Calculated properties

formula & symmetry & method & mean atomic volume [Å³ per atom] \\
\hline
SeP2O6F2 & P-3 & HSE06+D3 & 13.2 \\
In2ScYN4 & P4mm & r²SCAN & 12.9 \\